Computed values

formula	case	method	remark	result
isolated Ga⁰–Ta⁰ atom pair	lowest-lying state found, classical elastic scattering, repulsive part of the interaction, vs. relative kinetic energy	scalar-relativistic LDA	not checked against measurements	momentum-transfer cross section (at 100 eV) 4.43 Å²; momentum-transfer cross section (at 300 eV) 2.84 Å²; momentum-transfer cross section (at 1000 eV) 1.62 Å²; momentum-transfer cross section (at 3000 eV) 0.916 Å²
isolated P⁰–Rb⁰ atom pair	lowest-lying state found, classical elastic scattering, repulsive part of the interaction, vs. relative kinetic energy	scalar-relativistic LDA	not checked against measurements	momentum-transfer cross section (at 100 eV) 3.95 Å²; momentum-transfer cross section (at 300 eV) 2.29 Å²; momentum-transfer cross section (at 1000 eV) 1.09 Å²; momentum-transfer cross section (at 3000 eV) 0.510 Å²
an isolated pair of neutral Sr and Xe atoms	lowest electronic state found, classical scattering by the repulsive part of the potential, by centre-of-mass energy	scalar-relativistic r2SCAN	not checked against measurements	momentum-transfer cross section (at 100 eV) 6.21 Å²; momentum-transfer cross section (at 300 eV) 3.64 Å²; momentum-transfer cross section (at 1000 eV) 1.91 Å²; momentum-transfer cross section (at 3000 eV) 1.01 Å²
isolated K⁰–Te⁰ atom pair	lowest-lying state found, classical elastic scattering, repulsive part of the interaction, vs. relative kinetic energy	scalar-relativistic PBE0	not checked against measurements	momentum-transfer cross section (at 100 eV) 4.91 Å²; momentum-transfer cross section (at 300 eV) 2.89 Å²; momentum-transfer cross section (at 1000 eV) 1.44 Å²; momentum-transfer cross section (at 3000 eV) 0.706 Å²
an isolated pair of neutral Zr and Sn atoms	lowest electronic state found, classical scattering by the repulsive part of the potential, by centre-of-mass energy	scalar-relativistic CCSD(T)	not checked against measurements; less sure, as one determinant describes the pair poorly	momentum-transfer cross section (at 100 eV) 5.39 Å²; momentum-transfer cross section (at 300 eV) 3.34 Å²; momentum-transfer cross section (at 1000 eV) 1.86 Å²; momentum-transfer cross section (at 3000 eV) 0.996 Å²
an isolated pair of neutral Cl and Hg atoms	lowest electronic state found, classical scattering by the repulsive part of the potential, by centre-of-mass energy	scalar-relativistic PBE0	not checked against measurements	momentum-transfer cross section (at 100 eV) 4.36 Å²; momentum-transfer cross section (at 300 eV) 2.71 Å²; momentum-transfer cross section (at 1000 eV) 1.48 Å²; momentum-transfer cross section (at 3000 eV) 0.758 Å²
isolated Na⁰–Si⁰ atom pair	lowest-lying state found, classical elastic scattering, repulsive part of the interaction, vs. relative kinetic energy	scalar-relativistic ωB97M-V	not checked against measurements	momentum-transfer cross section (at 100 eV) 2.35 Å²; momentum-transfer cross section (at 300 eV) 1.33 Å²; momentum-transfer cross section (at 1000 eV) 0.560 Å²; momentum-transfer cross section (at 3000 eV) 0.222 Å²
isolated Se⁰–Re⁰ atom pair	lowest-lying state found, classical elastic scattering, repulsive part of the interaction, vs. relative kinetic energy	scalar-relativistic ωB97M-V	not checked against measurements	momentum-transfer cross section (at 100 eV) 4.79 Å²; momentum-transfer cross section (at 300 eV) 3.10 Å²; momentum-transfer cross section (at 1000 eV) 1.74 Å²; momentum-transfer cross section (at 3000 eV) 0.975 Å²
isolated Rb⁰–Te⁰ atom pair	lowest-lying state found, classical elastic scattering, repulsive part of the interaction, vs. relative kinetic energy	scalar-relativistic PBE0	not checked against measurements	momentum-transfer cross section (at 100 eV) 5.63 Å²; momentum-transfer cross section (at 300 eV) 3.42 Å²; momentum-transfer cross section (at 1000 eV) 1.85 Å²; momentum-transfer cross section (at 3000 eV) 0.972 Å²
neutral Br atom interacting with a second neutral Br atom in vacuum	lowest-lying state found, classical elastic scattering, repulsive part of the interaction, vs. relative kinetic energy	scalar-relativistic Hartree-Fock	not checked against measurements	momentum-transfer cross section (at 100 eV) 4.56 Å²; momentum-transfer cross section (at 300 eV) 2.75 Å²; momentum-transfer cross section (at 1000 eV) 1.46 Å²; momentum-transfer cross section (at 3000 eV) 0.764 Å²
isolated Ne⁰–Ni⁰ atom pair	lowest-lying state found, classical elastic scattering, repulsive part of the interaction, vs. relative kinetic energy	scalar-relativistic LDA	not checked against measurements	momentum-transfer cross section (at 100 eV) 2.46 Å²; momentum-transfer cross section (at 300 eV) 1.41 Å²; momentum-transfer cross section (at 1000 eV) 0.676 Å²; momentum-transfer cross section (at 3000 eV) 0.314 Å²
isolated Ne⁰–Ta⁰ atom pair	lowest-lying state found, classical elastic scattering, repulsive part of the interaction, vs. relative kinetic energy	scalar-relativistic MP2	not checked against measurements	momentum-transfer cross section (at 100 eV) 3.25 Å²; momentum-transfer cross section (at 300 eV) 1.93 Å²; momentum-transfer cross section (at 1000 eV) 1.02 Å²; momentum-transfer cross section (at 3000 eV) 0.508 Å²
isolated Se⁰–Nb⁰ atom pair	lowest-lying state found, classical elastic scattering, repulsive part of the interaction, vs. relative kinetic energy	scalar-relativistic ωB97M-V	not checked against measurements	momentum-transfer cross section (at 100 eV) 4.63 Å²; momentum-transfer cross section (at 300 eV) 2.87 Å²; momentum-transfer cross section (at 1000 eV) 1.52 Å²; momentum-transfer cross section (at 3000 eV) 0.809 Å²
isolated Nb⁰–Hf⁰ atom pair	lowest-lying state found, classical elastic scattering, repulsive part of the interaction, vs. relative kinetic energy	scalar-relativistic LDA	not checked against measurements	momentum-transfer cross section (at 100 eV) 4.67 Å²; momentum-transfer cross section (at 300 eV) 3.14 Å²; momentum-transfer cross section (at 1000 eV) 1.85 Å²; momentum-transfer cross section (at 3000 eV) 1.04 Å²
isolated Kr⁰–Cs⁰ atom pair	lowest-lying state found, classical elastic scattering, repulsive part of the interaction, vs. relative kinetic energy	scalar-relativistic r2SCAN	not checked against measurements	momentum-transfer cross section (at 100 eV) 6.11 Å²; momentum-transfer cross section (at 300 eV) 3.57 Å²; momentum-transfer cross section (at 1000 eV) 1.87 Å²; momentum-transfer cross section (at 3000 eV) 0.978 Å²
isolated Se⁰–W⁰ atom pair	lowest-lying state found, classical elastic scattering, repulsive part of the interaction, vs. relative kinetic energy	scalar-relativistic MP2	not checked against measurements; less sure, as one determinant describes the pair poorly	momentum-transfer cross section (at 100 eV) 4.75 Å²; momentum-transfer cross section (at 300 eV) 3.05 Å²; momentum-transfer cross section (at 1000 eV) 1.72 Å²
an isolated pair of neutral B and Pd atoms	lowest electronic state found, classical scattering by the repulsive part of the potential, by centre-of-mass energy	scalar-relativistic CCSD(T)	not checked against measurements; less sure, as one determinant describes the pair poorly	momentum-transfer cross section (at 100 eV) 2.28 Å²; momentum-transfer cross section (at 300 eV) 1.37 Å²; momentum-transfer cross section (at 1000 eV) 0.630 Å²; momentum-transfer cross section (at 3000 eV) 0.273 Å²
isolated Cl⁰–La⁰ atom pair	lowest-lying state found, classical elastic scattering, repulsive part of the interaction, vs. relative kinetic energy	scalar-relativistic r2SCAN	not checked against measurements	momentum-transfer cross section (at 100 eV) 4.72 Å²; momentum-transfer cross section (at 300 eV) 2.83 Å²; momentum-transfer cross section (at 1000 eV) 1.39 Å²; momentum-transfer cross section (at 3000 eV) 0.679 Å²
isolated As⁰–W⁰ atom pair	lowest-lying state found, classical elastic scattering, repulsive part of the interaction, vs. relative kinetic energy	scalar-relativistic LDA	not checked against measurements	momentum-transfer cross section (at 100 eV) 4.63 Å²; momentum-transfer cross section (at 300 eV) 2.98 Å²; momentum-transfer cross section (at 1000 eV) 1.69 Å²; momentum-transfer cross section (at 3000 eV) 0.951 Å²
isolated Mg⁰–Sb⁰ atom pair	lowest-lying state found, classical elastic scattering, repulsive part of the interaction, vs. relative kinetic energy	scalar-relativistic Hartree-Fock	not checked against measurements; the basis may hold a barely bound electron too tightly	momentum-transfer cross section (at 3000 eV) 0.539 Å²
isolated Ti⁰–Ru⁰ atom pair	lowest-lying state found, classical elastic scattering, repulsive part of the interaction, vs. relative kinetic energy	scalar-relativistic MP2	not checked against measurements; less sure, as one determinant describes the pair poorly; far from CCSD(T), as second order isn't enough	momentum-transfer cross section (at 100 eV) 3.51 Å²; momentum-transfer cross section (at 300 eV) 2.33 Å²; momentum-transfer cross section (at 1000 eV) 1.34 Å²; momentum-transfer cross section (at 3000 eV) 0.685 Å²
isolated S⁰–Zr⁰ atom pair	lowest-lying state found, classical elastic scattering, repulsive part of the interaction, vs. relative kinetic energy	scalar-relativistic CCSD(T)	not checked against measurements; less sure, as one determinant describes the pair poorly	momentum-transfer cross section (at 100 eV) 3.98 Å²; momentum-transfer cross section (at 300 eV) 2.40 Å²; momentum-transfer cross section (at 1000 eV) 1.16 Å²; momentum-transfer cross section (at 3000 eV) 0.556 Å²
isolated Cs⁰–Tl⁰ atom pair	lowest-lying state found, classical elastic scattering, repulsive part of the interaction, vs. relative kinetic energy	scalar-relativistic MP2	not checked against measurements	momentum-transfer cross section (at 100 eV) 6.36 Å²; momentum-transfer cross section (at 300 eV) 4.09 Å²; momentum-transfer cross section (at 1000 eV) 2.37 Å²; momentum-transfer cross section (at 3000 eV) 1.32 Å²
isolated Ti⁰–Rh⁰ atom pair	lowest-lying state found, classical elastic scattering, repulsive part of the interaction, vs. relative kinetic energy	scalar-relativistic ωB97M-V	not checked against measurements	momentum-transfer cross section (at 100 eV) 3.63 Å²; momentum-transfer cross section (at 300 eV) 2.36 Å²; momentum-transfer cross section (at 1000 eV) 1.35 Å²; momentum-transfer cross section (at 3000 eV) 0.693 Å²